Task: estimate the r2SCAN + transition-state theory result for interstitial O in amorphous In-Ga-O with an In/Ga atomic ratio of 1/2 (mean value over the sites) (remark: a learned potential made the glass; not checked against measurements; it may sooner change its charge at most sites; a lower hop is often missed).
Answer: log10 of the O-O bond-switching rate per second to another O pair over the lowest barrier, charge 0, T = 100 °C -1.6, log10 of the O-O bond-switching rate per second to another O pair over the lowest barrier, charge 0, T = 250 °C 2.6 and log10 of the O-O bond-switching rate per second to another O pair over the lowest barrier, charge 0, T = 400 °C 5.0

Q: What does HSE06 (relaxed in HSE06) + transition-state theory with r2SCAN prefactors give for O_i in a-In-Ga-Zn-O (In:Ga:Zn = 5:1:6) (mean value over the sites) (remark: a learned potential made the glass; not checked against measurements; it may sooner change its charge at most sites; a lower hop is often missed)?
A: The log10 of the O-O bond-switching rate per second to another O pair over the lowest barrier, charge 0, T = 100 °C is -6.4, the log10 of the O-O bond-switching rate per second to another O pair over the lowest barrier, charge 0, T = 250 °C is -0.8 and the log10 of the O-O bond-switching rate per second to another O pair over the lowest barrier, charge 0, T = 400 °C is 2.3.

Task: estimate the HSE06 + transition-state theory with r2SCAN prefactors result for F interstitial in amorphous In<sub>2</sub>O<sub>3</sub> (mean value over the sites) (remark: a learned potential made the glass; not checked against measurements; a lower hop is often missed; one hop doesn't show how mobile it is).
Answer: log10 of the lowest-barrier hop rate per second, charge -1, F moving to another site, at 100 °C -0.4, log10 of the lowest-barrier hop rate per second, charge -1, F moving to another site, at 250 °C 3.4 and log10 of the lowest-barrier hop rate per second, charge -1, F moving to another site, at 400 °C 5.4

Q: What does HISS + transition-state theory with r2SCAN prefactors give for F on O's site in amorphous In-Ga-Zn oxide (In:Ga:Zn = 1:2:1) (mean over sites) (remark: a learned potential made the glass; not checked against measurements; a lower hop is often missed; one hop doesn't show how mobile it is)?
A: The log10 of the lowest-barrier hop rate per second, charge +1, F moving to another site, at 100 °C is -12.9, the log10 of the lowest-barrier hop rate per second, charge +1, F moving to another site, at 250 °C is -5.4 and the log10 of the lowest-barrier hop rate per second, charge +1, F moving to another site, at 400 °C is -1.2.

Task: estimate the DD-PBE0 + transition-state theory with r2SCAN prefactors result for oxygen vacancy in amorphous In–Ga–O (In:Ga = 3:1) (mean value over the sites) (remark: a learned potential made the glass; not checked against measurements; only 10 of 32 sites gave a value; in r2SCAN it would probably ionise first at most sites; a larger cell would probably lower r2SCAN's barrier at most sites).
Answer: log10 of the vacancy hop rate (s⁻¹), lowest-barrier hop, charge state 0, 100 °C -12.3, log10 of the vacancy hop rate (s⁻¹), lowest-barrier hop, charge state 0, 250 °C -4.7 and log10 of the vacancy hop rate (s⁻¹), lowest-barrier hop, charge state 0, 400 °C -0.6

Task: estimate the HSE06 + transition-state theory with r2SCAN prefactors result for interstitial H in amorphous Ga-Zn-O with an Ga/Zn atomic ratio of 1/1 (mean value over the sites) (remark: a learned potential made the glass; not checked against measurements; in r2SCAN it would probably ionise first at some sites; a larger cell would probably lower r2SCAN's barrier at some sites).
Answer: base-10 logarithm of the transition-state-theory rate (per second) for metal-bound H to hydroxyl conversion over the lowest barrier, q = -1, 250 °C 0.7

Task: estimate the HSE06 (relaxed in HSE06) + transition-state theory with r2SCAN prefactors result for interstitial oxygen in low-density amorphous InGaZnO<sub>4</sub> (5.24 g/cm³) (mean value over the sites) (remark: a learned potential made the glass; not checked against measurements; it may sooner change its charge at some sites; a lower hop is often missed).
Answer: lg of the lowest-barrier migration-hop rate of the surplus oxide ion in s⁻¹, charge -2, at 100 °C 0.5, lg of the lowest-barrier migration-hop rate of the surplus oxide ion in s⁻¹, charge -2, at 250 °C 3.9 and lg of the lowest-barrier migration-hop rate of the surplus oxide ion in s⁻¹, charge -2, at 400 °C 5.9

Task: estimate the HSE06 (relaxed in HSE06) + transition-state theory with r2SCAN prefactors result for interstitial H in amorphous In-Ti oxide (In:Ti = 5:1) (mean over sites) (remark: a learned potential made the glass; not checked against measurements; leaves out hops that are too fast for the theory, which lowers the mean).
Answer: log₁₀ Γ (Γ in s⁻¹), minimum-barrier O-to-O proton hop, charge +1, T = 100 °C 3.5, log₁₀ Γ (Γ in s⁻¹), minimum-barrier O-to-O proton hop, charge +1, T = 250 °C 6.3 and log₁₀ Γ (Γ in s⁻¹), minimum-barrier O-to-O proton hop, charge +1, T = 400 °C 7.9

Task: estimate the HISS + transition-state theory with r2SCAN prefactors result for O-vacancy defect in amorphous SnO<sub>2</sub> (mean value over the sites) (remark: a learned potential made the glass; not checked against measurements; leaves out hops that are too fast for the theory, which lowers the mean).
Answer: log10 of the vacancy hop rate (s⁻¹), lowest-barrier hop, charge state +2, 100 °C 1.2, log10 of the vacancy hop rate (s⁻¹), lowest-barrier hop, charge state +2, 250 °C 4.6 and log10 of the vacancy hop rate (s⁻¹), lowest-barrier hop, charge state +2, 400 °C 6.5

Q: What does DD-PBE0 + transition-state theory with r2SCAN prefactors give for Cl_i in a-In-Ga-Zn-O (In:Ga:Zn = 5:1:3) (mean value over the sites) (remark: a learned potential made the glass; not checked against measurements; a lower hop is often missed; one hop doesn't show how mobile it is)?
A: The log10 of the lowest-barrier hop rate per second, charge -1, Cl moving to another site, at 100 °C is -8.2, the log10 of the lowest-barrier hop rate per second, charge -1, Cl moving to another site, at 250 °C is -2.0 and the log10 of the lowest-barrier hop rate per second, charge -1, Cl moving to another site, at 400 °C is 1.5.

Q: What does HSE06 (relaxed in HSE06) + transition-state theory with r2SCAN prefactors give for H_i in a-In-Ga-Zn-O (In:Ga:Zn = 2:1:2) (mean value over the sites) (remark: a learned potential made the glass; not checked against measurements; leaves out hops that are too fast for the theory, which lowers the mean)?
A: The log₁₀ Γ (Γ in s⁻¹), minimum-barrier O-to-O proton hop, charge +1, T = 400 °C is 7.8.

Task: estimate the HISS + transition-state theory with r2SCAN prefactors result for oxygen vacancy in amorphous In–Al–O (In:Al = 2:1) (mean value over the sites) (remark: a learned potential made the glass; not checked against measurements; leaves out hops that are too fast for the theory, which lowers the mean).
Answer: log10 of the vacancy hop rate (s⁻¹), lowest-barrier hop, charge state +2, 400 °C 8.2

Q: What does DD-PBE0 + transition-state theory with r2SCAN prefactors give for oxygen vacancy in amorphous In–Ga–O (In:Ga = 1:5) (mean value over the sites) (remark: a learned potential made the glass; not checked against measurements; leaves out hops that are too fast for the theory, which lowers the mean)?
A: The log10 of the vacancy hop rate (s⁻¹), lowest-barrier hop, charge state +2, 100 °C is 1.9, the log10 of the vacancy hop rate (s⁻¹), lowest-barrier hop, charge state +2, 250 °C is 5.1 and the log10 of the vacancy hop rate (s⁻¹), lowest-barrier hop, charge state +2, 400 °C is 6.8.

Task: estimate the r2SCAN + transition-state theory result for interstitial F in amorphous In-Ga-O with an In/Ga atomic ratio of 2/1 (mean value over the sites) (remark: a learned potential made the glass; not checked against measurements; a lower hop is often missed; one hop doesn't show how mobile it is; leaves out hops that are too fast for the theory, which lowers the mean).
Answer: log10 of the lowest-barrier hop rate per second, charge -1, F moving to another site, at 100 °C -0.9, log10 of the lowest-barrier hop rate per second, charge -1, F moving to another site, at 250 °C 3.0 and log10 of the lowest-barrier hop rate per second, charge -1, F moving to another site, at 400 °C 5.2

Q: What does DD-PBE0 + transition-state theory with r2SCAN prefactors give for H_i in a-In-Ga-Zn-O (In:Ga:Zn = 2:1:3) (mean value over the sites) (remark: a learned potential made the glass; not checked against measurements; only 11 of 28 sites gave a value; in r2SCAN it would probably ionise first at some sites; a larger cell would probably lower r2SCAN's barrier at most sites)?
A: The base-10 logarithm of the transition-state-theory rate (per second) for metal-bound H to hydroxyl conversion over the lowest barrier, q = -1, 100 °C is 0.2.

Task: estimate the HISS + transition-state theory with r2SCAN prefactors result for O_i in a-In-Ga-Zn-O (In:Ga:Zn = 1:1:2) (mean value over the sites) (remark: a learned potential made the glass; not checked against measurements; it may sooner change its charge at most sites; a lower hop is often missed).
Answer: log10 of the O-O bond-switching rate per second to another O pair over the lowest barrier, charge 0, T = 100 °C -10.7, log10 of the O-O bond-switching rate per second to another O pair over the lowest barrier, charge 0, T = 250 °C -3.9 and log10 of the O-O bond-switching rate per second to another O pair over the lowest barrier, charge 0, T = 400 °C -0.1